DFT results

DFT-LDA gives NbGe2Sb in R3m a formation energy from the elements of 0.10 eV/atom.

GGA-PBE gives MnFePt2 in P4/mmm (remark: not the ground state) a formation energy from the elements of -0.27 eV/atom.

DFT-LDA gives NiTe in R-3m a formation energy from the elements of -0.03 eV/atom. Measurements on NiTe (NiAs type, P63/mmc) find a formation enthalpy of -37.6 kJ/mol (298 K).

PBE+D3(BJ) predicts that MgSnO2 in Imma, orthorhombic has a formation energy from the elements of -1.83 eV/atom.